Simulation summary

Task: estimate the r2SCAN meta-GGA result for HfMn4Zn (F-43m).
Answer: bulk modulus 65 GPa

Q: What does r2SCAN meta-GGA give for tetragonal Al₄Ga₃InSr₂ (P4̄m2)?
A: The unscreened plasma energy of free electrons is 4.24 eV, the least unscreened plasma energy over polarisations is 1.67 eV, the lowest plasmon is 12.63 eV, the sunlight absorbed by an opaque piece is 40 %, the daylight through a 10 nm film is 15 % and the width of hyperbolic range is 0.16 eV.

Q: What does r2SCAN+rVV10 shifted to the HSE06 gap give for C10H8CaCuO11 (C2/c)?
A: The onset of direct absorption at 1 per μm is 4.06 eV, the calculated onset above band gap is 0.04 eV, the onset of direct absorption at 10 per μm is 5.34 eV, the direct absorption at 589 nm is 0.00 per μm and the efficiency of an ideal solar cell 0.5 μm thick by direct absorption is 0.0 %.

Q: What does r2SCAN meta-GGA give for tetragonal AuNiSc₂C (P4/mmm)?
A: The shear modulus is 65.7 GPa, the Young's modulus is 170 GPa, the Poisson ratio is 0.30, the density is 7.76 g/cm³, the hydrostatic bulk modulus is 138 GPa and the universal anisotropy index is 0.52.